Simulation summary

first transition state in the aqueous cleavage of the Si-N bond of SiF2-NH in the ring SiF2NH(SiH2NH)2 (a cluster model of silicon nitride) by HF2⁻, 3 further explicit waters, etchant at 1 mol/L, associative path; at this point: Si-F forms and H transfer by B3LYP-D4/C-PCM => Si(central)–N(leaving) bond length 1.716 Å, magnitude of the imaginary vibrational frequency 125 cm⁻¹, interatomic distance r(Si-F) for the developing bond 2.415 Å, ∠(incoming group···central atom–leaving group) 76 deg
third TS of HF2⁻-induced Si–N bond scission in aqueous Si(NH2)F2-NH2 (a molecular model of silicon nitride), 3 further explicit waters, etchant at 1 mol/L, associative path; at this point: Si-F forms by B3LYP-D4/C-PCM => Si(central)–N(leaving) bond length 1.919 Å, magnitude of the imaginary vibrational frequency 112 cm⁻¹, interatomic distance r(Si-F) for the developing bond 2.515 Å, ∠(incoming group···central atom–leaving group) 72 deg